Computed values

1. unpassivated, adsorbate-free Ge(001) surface, 2×1, reaction SiHCl3(g) → SiHCl2* + Cl* (dissociative adsorption; the two halves go to the two atoms of one dimer) at whichever two nearby dimer atoms give the lowest path (bare Ge and bare Ge), 2.56 nm² cell: rev-vdW-DF2//r2SCAN+rVV10 (remark: not checked against measurements) adsorption energy before reaction (negative if bound) -0.38 eV, ΔE_rxn from the separated reactants to the product -1.36 eV
2. amorphous ternary oxide containing indium and zinc in a mole ratio of 5 to 1, 102 O atoms, defect-free, quenched sample 2: r²SCAN (remark: not checked against measurements; a learned potential made the glass) standard deviation of the initial-state O 1s core-level shift across atoms 0.29 eV, lowest initial-state O 1s BE shift relative to the site average -0.65 eV, highest O 1s binding energy shift from the atoms' average in the initial-state approximation 0.62 eV
3. ferroelectric LiTaO3, Mg_i center: DD-RSH-CAM (remark: a lower state may be missing; the guest may have taken a host atom's site; this method missed its lab check on levels) zero-phonon line (ZPL) for hole capture at q = +1 5.97 eV, relaxation energy for hole capture in charge state +1 0.92 eV, average vibrational quantum for hole capture by a center of charge +1 95 meV, HR factor S, lower limit (h⁺ capture, charge state +1) 9.7, classical barrier for nonradiative hole capture in charge state +1 6.95 eV, peak emission energy Eem for hole capture at charge +1 (if radiative) 5.05 eV
4. Cu at the Σ5 (001) twist GB in bcc Mo, one solute atom per 0.99 nm²: PBEsol (remark: only its sign in r2SCAN was checked against measurements) solute-induced change in the work of separation per solute atom in the Rice-Wang model, lowest-energy site on either fracture surface (negative = embrittling) -0.90 eV
5. interstitial H segregated to the Al3Sc(111)/α-quartz SiO2(0001) interface with O termination of the SiO2, one solute atom per 0.87 nm², matched at 3:4 surface cells, rotated by 30°, SiO2 strained by 1.7% and 1.7%: r²SCAN (remark: not checked against measurements; an idealized interface, with no sites tried inside the SiO2; the partner has distorted; a lower structure may exist; the conductor would break within itself first; the fracture surfaces are metastable; the bare oxygen-rich face may have a lower form) free-surface segregation energy (interstitial, bulk Al3Sc reference, solute on the Al3Sc fracture face, negative = binding) -1.33 eV
6. amorphous Al2O3 on amorphous SiO2, Al atom (bonded to 4 O at 1.71 to 1.82 Å; 2.8 Å from the defect's centre; 3.0 Å into the amorphous Al2O3 from the interface) at an O vacancy with added H (charge +1; 0.3 Å into the amorphous Al2O3 from the interface) in a stack: HSE06 (remark: one small model of the interface; includes a wider rearrangement of the stack) IAO partial charge on Al in the ground state 1.38 e
7. tantalum nitride (Ta2N) (P-3m1), Mo randomly substituted for Ta, 3.0 per 100 lattice sites, or 5% of the Ta sites: r2SCAN on PBEsol geometries g(EF), electronic density of states per atom at the Fermi level 0.38 states/(eV atom)
8. amorphous InGaZnO4 (cooled at 3 K/ps), In atom (bonded to 5 O at 2.06 to 2.51 Å), defect-free, quenched sample 3: r²SCAN (remark: such values missed their lab check, which had only other elements; a learned potential made the glass) ¹¹⁵In NQCC (C_Q) 175 MHz, EFG asymmetry parameter η 0.30
9. elementary step *AlH(acac) → *AlH + *acac on the Al/Ni termination of NiAl(110), acac: acetylacetonate: rev-vdW-DF2 (remark: this method puts whole depositions too far uphill) energy of reaction with all species adsorbed separately 1.14 eV
10. hydroxylated α-Al2O3(0001) slab carrying 15.3 bridging OH groups per square nanometer of surface, O atom (in C2F3O2; bonded to C; accepting an H bond from O) of the adsorbed product of the step OH* + CF3COOH → O2CCF3* + H2O, coverage 0.73 per nm²: r2SCAN ΔSCF on r2SCAN+rVV10 geometries (remark: not checked against measurements; the product may have lower forms) O 1s XPS shift due to initial-state effects, relative to C-bound O in CF3COOH vapor -1.64 eV
11. single gas-phase pair of neutral C and Ta atoms, lowest electronic state found, classical scattering by the repulsive part of the potential, by centre-of-mass energy: scalar-relativistic MP2 (remark: not checked against measurements) MTCS at 100 eV 2.56 Å², MTCS at 300 eV 1.56 Å², MTCS at 1000 eV 0.779 Å², MTCS at 3000 eV 0.365 Å²
12. reactant complex of the gas-phase ligand exchange Ni(CH2CHCH2)Cp + AlH3 → NiHCp + AlH2(CH2CHCH2), singlet: r2SCAN-D4//ωB97X-D3(BJ) (remark: not checked against measurements) enthalpy relative to the separated reactants at 298 K -87.5 kJ mol⁻¹
13. rutile-structured TiO2 with Ti-site Zr substitution (1 in 8 f.u.), (110) film at -2% biaxial strain, space group Imm2: r2SCAN+rVV10 (remark: not checked against measurements; for one orientation of the dopants) average distance from Ti to its bonded neighbors 1.939 Å, shortest Ti–ligand distance 1.878 Å, effective CN of Ti atoms 5.9, largest titanium shift from the ideal position 0.11 Å, average distance from Zr to its bonded neighbors 2.049 Å, shortest Zr–ligand distance 2.022 Å
14. beta-Si3N4, Au_Si center, charge -3, Au relaxed off the site, no free-carrier scattering, 1e20 defects/cm³, averaged over directions: HSE06 (partly with r2SCAN force constants) + T-matrix and Boltzmann transport (remark: the same calculation in r2SCAN missed its lab check on dopants that give free carriers; the defect's scattering is probably a little low; this method makes the pure crystal's conductivity far too high) lattice thermal conductivity (T = 300 K, boundary mean free path Λb = 20 nm) 14.7 W/(m·K), lattice thermal conductivity (T = 300 K, boundary mean free path Λb = 100 nm) 23.9 W/(m·K), lattice thermal conductivity (T = 300 K, boundary mean free path Λb = 1000 nm) 31.6 W/(m·K)
15. Be/O co-substituted B1-Al0.67Sc0.33N (Be on 2.08% of cation sites, O on 2.08% of anion sites), stress-free, one quasi-random Al31Sc16BeN47O cell: LDA (remark: not checked against measurements) a-axis lattice parameter 4.174 Å
16. Al(NMe2)3 adsorbed on Ru(0001), with a full layer of H in fcc hollows, coverage 0.99 per nm², intact: rev-vdW-DF2 (remark: not checked against measurements; counts from the monomer, though the vapour can be largely dimers; a bond of the surface opens) Ead (negative values indicate attraction to the surface) -0.95 eV